Calculated properties

* Pd7Zn (Fm-3m): r²SCAN crystal density 11.43 g/cm^3, mean NN distance 2.750 Å, cell length a 7.779 Å, average nearest-neighbor distance at the 12-coordinate Pd site 2.750 Å